DFT results

Crystal  Method  Remark  Cross-layer diffusion barrier starting at the landing site [eV]
one Cr atom on free-standing pristine monolayer 1H-MoSe2  HSE06+rVV10 on r²SCAN+rVV10 geometries  not checked against measurements; assumes that the spin changes freely  2.35